First-principles data

formula, symmetry, theory, compression modulus [GPa]
Au3Hf, "I4/mmm, tetragonal", PBEsol, 177
Al3Ga2In2P7, "R3m, rhombohedral", PBEsol, 79